First-principles data

| compound | space group | theory | result |
|---|---|---|---|
| Cs2ReBr5Cl | #107 | r2SCAN+rVV10 | shortest Re–Cl distance 2.37 Å; shortest Re–Br distance 2.52 Å; shortest Cs–Br distance 3.73 Å |
| Na2MnH9 | P-62m | DFT (r2SCAN) | shortest Mn–H distance 1.51 Å; shortest Na–H distance 2.29 Å |
| CsTlOsO4 | I-4 | r2SCAN+rVV10 | shortest Os–O distance 1.78 Å; shortest Tl–O distance 2.68 Å; shortest Cs–O distance 3.00 Å |
| Sr2BiHfO6 | #14 | DFT (r2SCAN) | shortest Hf–O distance 2.08 Å; shortest Bi–O distance 2.23 Å; shortest Sr–O distance 2.50 Å |
| K2LiCdBr5 | #36 | r2SCAN+rVV10 | shortest Li–Br distance 2.42 Å; shortest Cd–Br distance 2.68 Å; shortest K–Br distance 3.19 Å |
| Sr2AmO4 | #55 | DFT (r2SCAN) | shortest Am–O distance 2.15 Å; shortest Sr–O distance 2.50 Å |
| SrScZrPt2 | #119 | DFT (r2SCAN) | Pt–Pt nearest-neighbor distance 2.68 Å; shortest Sc–Pt distance 2.71 Å; shortest Zr–Pt distance 2.71 Å; shortest Sr–Pt distance 3.52 Å |
| Pd14SnSb | #123 | DFT (r2SCAN) | Pd–Pd nearest-neighbor distance 2.77 Å; shortest Pd–Sb distance 2.77 Å; shortest Pd–Sn distance 2.77 Å |
| C24H18Cl2N4O2 | P-1 | r2SCAN+rVV10 | shortest H–O distance 0.98 Å; shortest H–N distance 1.07 Å; shortest C–H distance 1.08 Å; shortest C–N distance 1.30 Å; C–C nearest-neighbor distance 1.37 Å; shortest H–Cl distance 2.08 Å |
| Sr2MgRuO6 | #225 | DFT (r2SCAN) | shortest Ru–O distance 1.90 Å; shortest Mg–O distance 2.02 Å; shortest Sr–O distance 2.78 Å |
| SrMgGe | P-62m | DFT (r2SCAN) | shortest Mg–Ge distance 2.88 Å; shortest Sr–Ge distance 3.19 Å |
| K3Zn2NiF9 | #164 | r2SCAN+U | shortest Ni–F distance 2.01 Å; shortest Zn–F distance 2.02 Å; shortest K–F distance 2.85 Å |
| Sc2RuIr | #225 | DFT (r2SCAN) | shortest Sc–Ir distance 2.77 Å; shortest Sc–Ru distance 2.77 Å |
| Ti5Ga3Al | #193 | DFT (r2SCAN) | shortest Ti–Ga distance 2.60 Å; shortest Ti–Al distance 2.70 Å; Ti–Ti nearest-neighbor distance 2.71 Å |
| Y7AlS5 | #63 | DFT (r2SCAN) | shortest Y–S distance 2.70 Å; shortest Y–Al distance 3.00 Å |
| LuPt | #62 | DFT (r2SCAN) | shortest Lu–Pt distance 2.82 Å |
| Li4P3 | #62 | DFT (r2SCAN) | P–P nearest-neighbor distance 2.14 Å; shortest Li–P distance 2.44 Å |
| Ti3Mo2Ga | #65 | DFT (r2SCAN) | shortest Ti–Mo distance 2.68 Å; shortest Ti–Ga distance 2.69 Å |
| Y3Ir2Pd | Cmmm | DFT (r2SCAN) | shortest Y–Ir distance 2.96 Å; shortest Y–Pd distance 2.98 Å |
| CsPuMo2O8 | P-3m1 | DFT (r2SCAN) | shortest Mo–O distance 1.72 Å; shortest Pu–O distance 2.32 Å; shortest Cs–O distance 3.25 Å |
| Tl4Sn5S12 | #2 | r2SCAN+rVV10 | shortest Sn–S distance 2.38 Å; shortest Tl–S distance 3.00 Å |
| La3Zn8Al3 | #71 | DFT (r2SCAN) | shortest Zn–Al distance 2.57 Å; Zn–Zn nearest-neighbor distance 2.59 Å; shortest La–Zn distance 3.17 Å |
| SrIrPdSn2 | #129 | DFT (r2SCAN) | shortest Ir–Sn distance 2.59 Å; shortest Pd–Sn distance 2.67 Å; shortest Sr–Pd distance 3.46 Å |
| SrLaAu4 | Immm | DFT (r2SCAN) | Au–Au nearest-neighbor distance 2.75 Å; shortest La–Au distance 3.25 Å; shortest Sr–Au distance 3.30 Å |
| CaCu2In3 | Cmcm | DFT (r2SCAN) | shortest Cu–In distance 2.60 Å; shortest Ca–In distance 3.39 Å |
| BaHfBi2 | #166 | r2SCAN+rVV10 | shortest Hf–Bi distance 3.02 Å; shortest Ba–Bi distance 3.48 Å |
| ZrTiFe4 | #164 | DFT (r2SCAN) | Fe–Fe nearest-neighbor distance 2.43 Å; shortest Ti–Fe distance 2.77 Å; shortest Zr–Fe distance 2.90 Å |
| Fr2TiF6 | #164 | r2SCAN+U | shortest Ti–F distance 1.88 Å; shortest Fr–F distance 3.22 Å |
| BaSrBi2O6 | #4 | DFT (r2SCAN) | shortest Bi–O distance 2.11 Å; shortest Sr–O distance 2.53 Å; shortest Ba–O distance 2.67 Å |
| TaPd5 | #12 | DFT (r2SCAN) | Pd–Pd nearest-neighbor distance 2.74 Å; shortest Ta–Pd distance 2.75 Å |
| Rb2(H3PO4)(SeO4) | Pc | DFT (r2SCAN) | shortest H–O distance 1.02 Å; shortest P–O distance 1.48 Å; shortest Se–O distance 1.63 Å; shortest Rb–O distance 2.87 Å |
| Na2Fe(CO3)(PO4) | #11 | r2SCAN+U | shortest C–O distance 1.24 Å; shortest P–O distance 1.53 Å; shortest Fe–O distance 1.99 Å; shortest Na–O distance 2.24 Å |